- cubic gallium phosphide, Al_Ga center, uncharged: r²SCAN Al–P interatomic distance (4 closest P neighbours) 2.36 Å, spring constant along the Al–P axis for each of the 4 nearest P atoms 6.8 eV/Å²
- zinc blende boron phosphide, Al_B center, uncharged: GGA-PBEsol Al–P interatomic distance (4 closest P neighbours) 2.20 Å, spring constant along the Al–P axis for each of the 4 nearest P atoms 14.0 eV/Å²